Simulation summary

## Th2Zn17-type Pr2Fe17
r2SCAN meta-GGA results
reflectance at a wavelength of 450 nm: 52 %
reflectance at a wavelength of 550 nm: 54 %
reflectance at a wavelength of 633 nm: 54 %
reflectance at a wavelength of 650 nm: 55 %